r²SCAN molecular dynamics run on H-capped Si₀.₅Ge₀.₅(100)-(2×1) surface (one H per dimer atom) to which 19.6 O per nm² have been added, recoil ejection of H from the surface, T = 0 K, cell area A = 1.22 nm², outward recoil ⊥ surface, H bound to 1 surface O, height −0.63 Å relative to the topmost atom (remark: not checked against measurements; from the kinematics of one elastic head-on hit from behind, so not a sputtering threshold) finished: lowest helium-ion bombardment energy capable of producing the threshold recoil = 8.59 eV, lowest neon-ion bombardment energy capable of producing the threshold recoil = 30.5 eV, lowest argon-ion bombardment energy capable of producing the threshold recoil = 57.5 eV, lowest krypton-ion bombardment energy capable of producing the threshold recoil = 118 eV, lowest xenon-ion bombardment energy capable of producing the threshold recoil = 183 eV, threshold electron energy for knock-on ejection = 2.53 keV
r²SCAN molecular dynamics run on Si(110) with H beyond one per top Si atom, the excess being 4.8 per nm², recoil ejection of H from the surface, PKA: outermost H with 1 H–Si bond to the surface, direction: outward normal, cell: 1.25 nm², temperature: 0 K (remark: this method missed its lab check on differences between elements' cohesive energies; from the kinematics of one elastic head-on hit from behind, so not a sputtering threshold) finished: lowest helium-ion bombardment energy capable of producing the threshold recoil = 6.13 eV, lowest neon-ion bombardment energy capable of producing the threshold recoil = 21.8 eV, lowest argon-ion bombardment energy capable of producing the threshold recoil = 41.1 eV, lowest krypton-ion bombardment energy capable of producing the threshold recoil = 83.9 eV, lowest xenon-ion bombardment energy capable of producing the threshold recoil = 130 eV, threshold electron energy for knock-on ejection = 1.81 keV
r²SCAN molecular dynamics run on clean InP(110) surface, recoil ejection of In from the surface, kick 25° from the outward normal at a random open azimuth to the In atom with 3 In-P bonds to the surface, 0.64 Å below the highest atom, 1.47 nm² cell at 0 K (remark: not checked against measurements; from the kinematics of one elastic head-on hit from behind, so not a sputtering threshold) finished: lowest helium-ion bombardment energy capable of producing the threshold recoil = 50.7 eV, lowest neon-ion bombardment energy capable of producing the threshold recoil = 13.0 eV, lowest argon-ion bombardment energy capable of producing the threshold recoil = 8.61 eV, lowest krypton-ion bombardment energy capable of producing the threshold recoil = 6.76 eV, lowest xenon-ion bombardment energy capable of producing the threshold recoil = 6.63 eV, threshold electron energy for knock-on ejection = 273 keV
r²SCAN molecular dynamics run on initially bare cubic TaN(100), then modified (added F: 7.8 per nm²), recoil ejection of F from the surface, PKA: outermost F with 1 F–Ta bond to the surface, direction: outward normal, cell: 0.77 nm², temperature: 0 K (remark: not checked against measurements; r2SCAN probably overstates the slab's magnetism; from the kinematics of one elastic head-on hit from behind, so not a sputtering threshold) finished: lowest helium-ion bombardment energy capable of producing the threshold recoil = 10.4 eV, lowest neon-ion bombardment energy capable of producing the threshold recoil = 5.97 eV, lowest argon-ion bombardment energy capable of producing the threshold recoil = 6.83 eV, lowest krypton-ion bombardment energy capable of producing the threshold recoil = 9.90 eV, lowest xenon-ion bombardment energy capable of producing the threshold recoil = 13.5 eV, threshold electron energy for knock-on ejection = 49.3 keV